r2SCAN+rVV10 gives a surface Ti atom (bonded to 3 N and 3 F; 1.3 Å below the surface's top heavy atom; one of 12 alike) of TiN(111), with a full layer of F in the places of the next N (remark: an idealized termination) a d(Ti–N) of 2.04 Å and a d(Ti–F) of 2.13 Å.